Calculated properties

* Br2KTl (space group P4/mmm): DFT-PBEsol change of the gap with temperature near 300 K at a fixed lattice -0.834 meV/K, electronic permittivity in PBEsol 3.6, static permittivity in PBEsol 14.8, mean energy of the polar phonons in PBEsol 14 meV
* BaKSb (space group P6_3/mmc): DFT-PBEsol change of the gap with temperature near 300 K at a fixed lattice 0.078 meV/K, electronic permittivity in PBEsol 9.2, static permittivity in PBEsol 20.5, mean energy of the polar phonons in PBEsol 14 meV